Computed values

## monoclinic As2Se3 (P2_1/c), -1% [001] uniaxial strain
HSE06+D3(BJ) results
lowest optical phonon frequency at Γ (imaginary shown as negative): 24.85 1/cm

## trigonal In4Bi intermetallic (P-3m1), -0.8% [1-100] uniaxial strain
r2SCAN results
calculated bandgap: 0.00 eV

## NaMg3ZnPAs2 (Pmm2)
LDA results
electron effective mass m*: 0.38 m_0

## tetragonal Ga5P4Sb (I-4m2)
N12 results
remark: without LO-TO splitting
highest-frequency Γ mode without LO–TO splitting: 376 1/cm

## tetragonal CaPt2Sn intermetallic (P4/mmm)
PBEsol results
product of resistivity and electron mean free path in the ab plane: 11.93 10⁻¹⁶ Ω m²
ρ × λ parallel to the c axis: 8.393 10⁻¹⁶ Ω m²

## trigonal HfW2S6 (hafnium tungsten sulfide) (P-31m)
r2SCAN+D3(BJ) results
density ρ: 7.155 g/cm³
mean NN distance: 2.438 Å
a-axis lattice constant: 5.789 Å
c-axis length: 5.906 Å
⟨d⟩ from the W site to its 6 NNs: 2.432 Å

## tetragonal NbAu2 intermetallic (I4/mmm)
r2SCAN results
a-axis lattice constant: 2.911 Å
c-axis length: 12.35 Å
density ρ: 15.45 g/cm³
mean NN distance: 2.874 Å

## Ir2RhCo2 (Cmcm)
HSE06 results
remark: doubtful: the cell isn't fully relaxed
net magnetization: 1.03 μ_B/atom

## orthorhombic GeSi7Sn2 (Imm2)
PBEsol results
remark: without LO-TO splitting
highest-frequency Γ mode without LO–TO splitting: 463 1/cm

## tetragonal NbN (niobium nitride) (I4_1md), +2.4% equibiaxial strain in (001)
HSE06 results
calculated min. direct gap: 1.016 eV

## cubic Hf4PdPt3Ge4 (hafnium palladium platinum germanide) (P-43m), in the Ti4PdPt3Ge4 lattice
AM05 results
calculated bandgap: 1.05 eV

## orthorhombic Cd4SSe2Te (Pmm2)
LDA results
remark: doubtful: the gap is so narrow that the bands may be inverted
electron effective mass m*: 0.03 m_0

## monoclinic LuScN2 (lutetium scandium nitride) (C2/m)
LDA results
density of electronic states g(E) within roughly 0.4 eV on either side of the Fermi level: 0.055 states/eV per atom

## hexagonal Ge2Ni6Si (P-62m)
r2SCAN results
remark: doubtful: it includes the strain energy of another functional's geometry
ΔE_f: -0.37 eV atom⁻¹

## WMoRu5Rh (Amm2)
PBEsol results
density of electronic states g(E) within roughly 0.2 eV on either side of the Fermi level: 0.842 states/eV per atom
polycrystalline shear modulus in the Voigt-Reuss-Hill approximation: 190.1 GPa
E_Hill: 478.7 GPa
Voigt-Reuss-Hill Poisson ratio ν_VRH: 0.259
longitudinal acoustic velocity (polycrystalline average): 6.618 km s⁻¹
aggregate shear-wave velocity V_S: 3.775 km s⁻¹

## rhombohedral Al5P3Sb2 (R3m), in the Ga5P3Sb2 lattice
r2SCAN results
lowest optical phonon frequency at Γ (imaginary shown as negative): 43.69 1/cm